DFT results

pyrite-type MgO2 by DFT (r2SCAN) → net magnetization 0.00 μB/atom
UReB4 in P-3m1, trigonal by DFT (r2SCAN) (remark: the magnetic order is undecided) → net magnetization 0.00 μB/atom